| Crystal | Case | Theory | Remark | Shortest Mg_ads–O_surf bond distance [Å] | Maximum change in Mg–C bond length upon adsorption [Å] | Largest change in C-C bond length on adsorption [Å] |
|---|---|---|---|---|---|---|
| MgCp2 adsorbed on α-cristobalite SiO2(101) with 4.9 single silanols per nm² | coverage 0.61 per nm², intact | r²SCAN+rVV10 | partly dissociated, with a bond stretched by over 18% | 2.04 | 1.007 | 0.014 |